{"compound": "MoO2Cl2* → MoO2Cl* + Cl* on Mo(111)", "method": "harmonic transition-state theory on rev-vdW-DF2", "remark": "this method missed its lab check on barriers; the barrier may be too low, as DFT didn't follow the whole path; it probably has a faster way to split", "log10 of the forward rate constant in s⁻¹ (200 °C)": 12.0, "log10 of the forward rate constant in s⁻¹ (300 °C)": 12.2, "log10 of the forward rate constant in s⁻¹ (400 °C)": 12.3, "log10 of the backward rate constant in s⁻¹ (300 °C, per site at unit coverages)": 6.0, "log10 of the reaction probability per collision from the gas (300 °C)": 0.0}
{"compound": "O_Rh defect 2.3 Å beneath the Al/Rh-terminated (110) surface of RhAl", "system": "O displaced from the lattice site after relaxation", "method": "rev-vdW-DF2", "remark": "this method missed its lab check on pure metals; metastable, as the impurity lies over 1 eV lower away from the site", "substitution energy (O taken from gaseous H2O minus H2, Rh returned to solid Rh) [eV]": 2.24}
{"compound": "free-standing (211) slab of antipolar orthorhombic (Pbca) ZrO2 with 5 cation layers", "system": "4 adsorbed H2O per face per 91 Å² surface unit cell, indices based on a 10.1 × 5.3 × 5.1 Å unit cell", "method": "r2SCAN+rVV10", "remark": "not checked against measurements; sensitive to the arrangement of H", "magnitude of the difference between its faces' vacuum levels [eV]": 0.00, "change in ionisation energy from the bare film (from the bulk band edge, mean of both faces) [eV]": -1.00}
{"compound": "aqueous-phase conversion of [Fe(H2O)6]³⁺ to [Fe(C3H5NO2S)(H2O)3]⁺ by uptake of C3H5NO2S²⁻ and loss of 3 H2O", "system": "ligand, in any protonation state: L-cysteinate", "method": "ωB97M-V/C-PCM//B3LYP-D4 with no outer waters", "remark": "the same calculation in ωB97M-V/SMD missed its lab check; a ligand is largely a radical, so the oxidation state is only formal", "log10 of the binding constant at 25 °C": 54.5}
{"compound": "diamond cubic Si", "system": "germanium-vacancy complex (V(Si)–Ge(Si)), charge -1, spin 3/2, about C3v symmetry, nucleus: Si with 4 Si at 2.36 to 2.37 Å, 2.36 Å from the atom with the most spin, mean of 6 alike", "method": "DD-PBE0 on HSE06 geometries", "remark": "the ground state is unsure; the isotropic part lacks core polarization", "isotropic ²⁹Si hyperfine coupling a [MHz]": -3.65, "axial ²⁹Si hyperfine coupling b (A∥ = a + 2b) [MHz]": -1.32}
{"compound": "sulfur at the [1-10] tilt Σ11 (113) symmetric coincidence-site-lattice grain boundary in FCC Cu", "system": "site of lowest segregation energy, one solute atom per 0.85 nm²", "method": "r2SCAN", "shortest S-Cu distance from the solute [Å]": 2.38, "Bader charge of the S solute [e]": -0.76, "Voronoi volume of the S solute [Å³]": 12.1}
{"compound": "the gas-phase reaction GaEt3(OH2) → GaEt3 + H2O", "method": "a collision-limit estimate on ωB97M(2)//PBE0-D3(BJ)", "remark": "not checked against measurements; at the collision or kT/h limit", "log10 of an upper bound on the high-pressure rate constant in s⁻¹ (300 °C)": 13.1}
{"compound": "β-Si3N4(10-10) with 4.5 NH2 and 4.5 NH per nm²", "system": "recoil ejection of Si(NH2) from the surface, kick along the outward normal to the group Si(NH2) as a whole, which has 3 Si-N bonds to the surface and whose Si lies 2.23 Å below the highest atom, 1.32 nm² cell at 0 K", "method": "r2SCAN", "remark": "not checked against measurements", "frozen-atom removal energy (to take neutral Si(NH2) far away with every atom frozen) [eV]": 12.62}